DFT results

According to HISS + one-dimensional multiphonon theory with HSE06 coupling, a nitrogen-for-oxygen substitution in cubic indium oxide (total magnetic moment 0 μB for q = +5 and 1 μB for q = +4) (remark: it has rearranged away from the named sites; an unsure charge correction; the same atoms are lower as another defect; from an extrapolated curve; other routes probably dominate; depends on where the coupling is taken; such values missed their lab check badly, and real capture can be far faster) has a direct multiphonon-emission cross section for conduction-band electron capture at 300 K, q = +5 of 6.8e-18 cm².
According to HISS + one-dimensional multiphonon theory with HSE06 coupling, the fluorine-vacancy pair (F_i–v_Ga) in wurtzite gallium nitride (P6_3mc) (total magnetic moment 1 μB for q = -1 and 0 μB for q = -2) (remark: such values missed their lab check badly, and real capture can be far faster) has a direct multiphonon-emission cross section for conduction-band electron capture at 300 K, q = -1 of 4.7e-20 cm².
At the r²SCAN + one-dimensional multiphonon theory with HSE06 coupling level, Ga on Zr's site in monoclinic ZrO2 (P21/c) (net spin 3 μB at charge +2 and 2 μB at charge +1) (remark: the same atoms are lower as another defect; one charge would lose its carrier to a band; the host also self-traps holes; from an extrapolated curve; such values missed their lab check badly, and real capture can be far faster) shows a direct multiphonon hole capture cross-section at 300 K, charge state +1 of 2.3e-23 cm².
According to DD-r²SCAN + one-dimensional multiphonon theory with HSE06 coupling, Fe on Ti's site in anatase TiO2 (I41/amd) (net spin 4 μB at charge +2 and 3 μB at charge +1) (remark: the same atoms are lower as another defect; the spin is unsure; the carrier changes its orbital on the way; from an extrapolated curve; other routes probably dominate; such values missed their lab check badly, and real capture can be far faster) has a direct multiphonon-emission cross section for conduction-band electron capture at 300 K, q = +2 of 8e-22 cm².
At the DD-r²SCAN + one-dimensional multiphonon theory with HSE06 coupling level, the silicon-niobium pair (Si_Hf–Nb_Hf) in monoclinic hafnium oxide (P2_1/c) (total spin moment of 1 μB in the 0 charge state and 2 μB in the -1 charge state, with a metastable structure in the -1 charge state) (remark: from an extrapolated curve; such values missed their lab check badly, and real capture can be far faster) shows a direct multiphonon-emission cross section for conduction-band electron capture at 300 K, q = 0 of 5.2e-15 cm².
According to HSE06 + one-dimensional multiphonon theory, a germanium-for-zinc substitution in cubic zinc telluride (total magnetic moment 1 μB for q = +1 and 0 μB for q = 0) (remark: other routes probably dominate; depends on where the coupling is taken; such values missed their lab check badly, and real capture can be far faster) has a direct multiphonon hole capture cross-section at 300 K, charge state 0 of 3.9e-23 cm², a direct multiphonon hole capture cross-section at 450 K, charge state 0 of 1.8e-21 cm², a hole trapping coefficient at 300 K via direct multiphonon emission, trap charge state 0 prior to capture of 5.4e-16 cm³/s and an Ea of the hole-capture cross-section σp(T) around 300 K (initial charge state q = 0) of 0.26 eV.
At the r²SCAN + one-dimensional multiphonon theory with HSE06 coupling level, the zirconium-germanium pair (Zr_Si–Ge_Si) in α-quartz silica (P3_221) (total magnetic moment 0 μB for q = 0 and 1 μB for q = -1) (remark: the same atoms are lower as another defect; the pair isn't bound at some charges; one vibration describes it poorly; other routes probably dominate; such values missed their lab check badly, and real capture can be far faster) shows a direct multiphonon hole capture cross-section at 300 K, charge state -1 of 1.4e-24 cm².
According to HISS + one-dimensional multiphonon theory with HSE06 coupling, a nitrogen-for-oxygen substitution in rhombohedral lanthanum aluminate (total magnetic moment 1 μB for q = +4 and 0 μB for q = +3) (remark: it has rearranged away from the named sites; the repulsion is overstated; such values missed their lab check badly, and real capture can be far faster) has a direct multiphonon hole capture cross-section at 300 K, charge state +3 of 2.5e-20 cm².
According to r²SCAN + one-dimensional multiphonon theory with HSE06 coupling, the vacancy-zinc pair (v_Ga–Zn_Ga) in InGaZnO4 (IGZO) (P2/m) (cation-ordered cell, M = 1 μB at charge -1, M = 0 μB at charge -2) (remark: one charge is never the lowest (negative U); the spin is unsure; the pair isn't bound at some charges; one vibration describes it poorly; such values missed their lab check badly, and real capture can be far faster) has a direct multiphonon-emission cross section for conduction-band electron capture at 300 K, q = -1 of 1.4e-19 cm².
At the HSE06 + one-dimensional multiphonon theory level, the carbon-magnesium pair (C_i–Mg_Si) in 4H-silicon carbide (at the k site of the Si sublattice, magnetization 1 μB (charge state +1) and 0 μB (charge state 0), metastable geometry in charge state 0) (remark: it has rearranged away from the named sites; other routes probably dominate; such values missed their lab check badly, and real capture can be far faster) shows a direct multiphonon-emission cross section for conduction-band electron capture at 300 K, q = +1 of 5.6e-21 cm², a direct multiphonon-emission cross section for conduction-band electron capture at 150 K, q = +1 of 5e-21 cm², a direct multiphonon-emission cross section for conduction-band electron capture at 450 K, q = +1 of 1.1e-20 cm², a Cn (300 K, direct multiphonon capture, defect charge q = +1 before capture) of 1.1e-13 cm³/s and an activation energy of the electron capture cross-section near 300 K, charge state +1 of 0.03 eV.
According to r²SCAN + one-dimensional multiphonon theory with HSE06 coupling, a silicon-for-yttrium substitution in cubic yttrium oxide (on Y bonded to 6 O at 2.28 Å on average, magnetization 1 μB per cell at charge 0 and 0 μB per cell at charge -1, not the lowest-energy form at charge -1) (remark: one charge is never the lowest (negative U); a lower electronic state was found; one charge would lose its carrier to a band; such values missed their lab check badly, and real capture can be far faster) has a direct multiphonon-emission cross section for conduction-band electron capture at 300 K, q = 0 of 1.7e-18 cm².
At the HSE06 + one-dimensional multiphonon theory level, the oxygen-boron pair (O_N–B_Si) in beta-silicon nitride (on N bonded to 3 Si at 1.74 Å on average, magnetization 1 μB per cell at charge -1 and 0 μB per cell at charge -2, not the lowest-energy form at charge -2) (remark: one charge is never the lowest (negative U); the pair isn't bound at some charges; such values missed their lab check badly, and real capture can be far faster) shows a direct multiphonon-emission cross section for conduction-band electron capture at 300 K, q = -1 of 1.8e-19 cm², a direct multiphonon-emission cross section for conduction-band electron capture at 150 K, q = -1 of 5e-21 cm², a direct multiphonon-emission cross section for conduction-band electron capture at 450 K, q = -1 of 1.3e-18 cm², a Cn (300 K, direct multiphonon capture, defect charge q = -1 before capture) of 2.4e-12 cm³/s and an activation energy of the electron capture cross-section near 300 K, charge state -1 of 0.14 eV.
At the DD-r²SCAN + one-dimensional multiphonon theory with HSE06 coupling level, the vacancy-hafnium pair (v_Ga–Hf_Ga) in β-gallium oxide (C2/m) (Ga sites with 4 O ligands, mean bond length 1.84 Å, and 4 O ligands, mean bond length 1.84 Å, net spin moment 2 μB when the charge is +2 and 1 μB when it is +1) (remark: one charge is never the lowest (negative U); the pair isn't bound at some charges; the carrier changes its orbital on the way; one vibration describes it poorly; from an extrapolated curve; other routes probably dominate; such values missed their lab check badly, and real capture can be far faster) shows a direct multiphonon-emission cross section for conduction-band electron capture at 300 K, q = +2 of 5.2e-18 cm².
At the DD-r²SCAN + one-dimensional multiphonon theory with HSE06 coupling level, Ge on Si's site in Si2N2O (Cmc21) (net spin 0 μB at charge 0 and 1 μB at charge -1) (remark: one charge is never the lowest (negative U); from an extrapolated curve; such values missed their lab check badly, and real capture can be far faster) shows a direct multiphonon-emission cross section for conduction-band electron capture at 300 K, q = 0 of 1.8e-16 cm².
At the HSE06 + one-dimensional multiphonon theory level, a cobalt-for-tin substitution in cassiterite (tin dioxide) (total magnetic moment 2 μB for q = +1 and 1 μB for q = 0) (remark: the spin is unsure; other routes probably dominate; such values missed their lab check badly, and real capture can be far faster) shows a direct multiphonon hole capture cross-section at 300 K, charge state 0 of 2.5e-19 cm², a direct multiphonon hole capture cross-section at 150 K, charge state 0 of 2e-19 cm², a direct multiphonon hole capture cross-section at 450 K, charge state 0 of 3.1e-19 cm², a hole trapping coefficient at 300 K via direct multiphonon emission, trap charge state 0 prior to capture of 2.5e-12 cm³/s and an Ea of the hole-capture cross-section σp(T) around 300 K (initial charge state q = 0) of 0.01 eV.
At the r²SCAN + one-dimensional multiphonon theory with HSE06 coupling level, a phosphorus-for-oxygen substitution in wurtzite zinc oxide (total magnetic moment 1 μB for q = +4 and 0 μB for q = +3) (remark: it has rearranged away from the named sites; one charge is never the lowest (negative U); the same atoms are lower as another defect; an unsure charge correction; one vibration describes it poorly; one charge would lose its carrier to a band; from an extrapolated curve; near or past the s-wave limit, so it only shows fast capture; depends on where the coupling is taken; such values missed their lab check badly, and real capture can be far faster) shows a direct multiphonon-emission cross section for conduction-band electron capture at 300 K, q = +4 of 6.4e-13 cm².